GGA-PBEsol predicts that a freestanding sheet of Sn2ZrPtTe2S2Se4 has an energy of mixing from SnPtTeSSe2 and SnZrTeSSe2 as such sheets of 27.77 meV/atom.